First-principles data

Formula	Space group	Case	Functional	Result
chalcopyrite magnesium silicon diphosphide	No. 122	+3% uniaxial deformation along [100]	PBEsol	lowest Γ-point phonon frequency excluding acoustic modes (imaginary reported as negative) 116.3 1/cm; average κL at 300 K 15.61 W m-1 K-1; lattice thermal conductivity perpendicular to the c axis at 300 K 16.76 W m-1 K-1; c-axis lattice thermal conductivity at 300 K 13.31 W m-1 K-1; orientation-averaged phonon thermal conductivity at 300 K for isotopically pure material 15.89 W m-1 K-1
Fe3Zn	P-6m2	-	MACE-MPA-0 (machine-learned potential)	lowest Γ-point phonon frequency excluding acoustic modes (imaginary reported as negative) 38.04 1/cm